Calculated properties

At the BLYP level, rhombohedral BaH₄Ti (space group R3̄m) shows a calculated band gap of 0.0 eV.
At the evGW@r²SCAN level, cubic BaHf₂O₆Pb (space group Fm3̄m) shows a calculated band gap of 3.9 eV.